compound, case, method, remark, shortest N_ads–Y_surf bond distance [Å], shortest H_ads–Y_surf bond distance [Å], shortest Si_ads–O_surf bond distance [Å], maximum change in Si–N bond length upon adsorption [Å], maximum change in Si–H bond length upon adsorption [Å], maximum change in C–N bond length upon adsorption [Å]
"SiH3(NMe2) adsorbed on fluorinated bixbyite Y2O3(111), with 9.3 F per nm²", "intact molecule, surface coverage 0.52 nm^-2", r²SCAN+rVV10, one of several forms of this termination, 2.47, 2.29, 1.72, 0.184, 0.114, 0.012